Yb₂Ti₂O₇ in Fd3̄m, #227
functional: r²SCAN
formation energy: -3.44 eV/atom